Simulation summary

According to r2SCAN, Zr3Al4C6 (space group R-3m) has a formation energy of -0.6 eV per atom.